* Co3Al2B2 (space group Cmmm): r2SCAN bulk modulus B 205 GPa